Computed values

orthorhombic HfPt2Cu(001) in Pmmn, no. 59, film 9.6 angstroms in thickness | DFT-LDA | electron work function: 5.0 eV
Sr2Cu in I4/mcm | GGA-PBEsol | electronic DOS in a window of about ±0.4 eV centered on the Fermi energy: 0.828 states/eV per atom
Zr6ZnSb2 in P-62m | GGA-PBEsol | elastic tensor component C33: 166.1 GPa | elastic tensor component C44: 76.32 GPa | Poisson's ratio (Hill): 0.271 | longitudinal wave speed cL in a polycrystal: 5.274 km s⁻¹ | polycrystalline transverse sound velocity: 2.955 km s⁻¹ | Debye temperature ΘD from the average sound velocity: 353.5 K
orthorhombic Y2BiSbO8 in Cmmm, no. 65, neutral Bi-on-Y antisite defect, 24 atoms/cell | GGA-PBEsol | calculated largest Eg near the Fermi energy: 1.342 eV | calculated energy gap between occupied and unoccupied states: 0.000 eV
Fr2Tl3I5 in C2/m, (010) surface, 5.1 Å film | HSE | calculated minimum direct band gap: 3.953 eV
rhombohedral Ta6Mo in R-3, no. 148 | HSE (remark: doubtful: it includes the strain energy of another functional's geometry) | enthalpy of formation: 0.0 eV per atom
pyrochlore Lu2Ti2O7, W on the Ti site, substitution level 1/8 | r²SCAN (remark: doubtful: the moment doesn't fit the electron count, so bands are partly filled on this k-mesh) | calculated largest Eg near the Fermi energy: 2.189 eV | calculated energy gap between occupied and unoccupied states: 0.000 eV
Pd4Au3Al in I4/mmm, (100) surface, 10.2 Å film | r²SCAN+D3(BJ) | calculated bandgap: 0.0 eV
rhombohedral Mo6Ni7(10-11) in R-3m, no. 166, film 12.1 angstroms in thickness | r²SCAN+rVV10 | electronic DOS in a window of about ±0.2 eV centered on the Fermi energy: 1.206 states/eV per atom
orthorhombic Ti6V6CrCu2 in Fmmm, no. 69 | HSE | enthalpy of formation: 0.1 eV per atom
cubic ErPdSb in F-43m, no. 216 | OFR2 | electronic DOS in a window of about ±0.4 eV centered on the Fermi energy: 1.584 states/eV per atom | spin polarization near EF: -86.66 % | highest spin magnetic moment among all atomic sites: 2.718 μB
orthorhombic Ti12Hf3In in Imm2, no. 44 | r²SCAN | electronic DOS in a window of about ±0.4 eV centered on the Fermi energy: 1.098 states/eV per atom | mixing enthalpy with respect to P63/mmc Ti3In and P63/mmc Ti3Hf: 21.21 meV atom⁻¹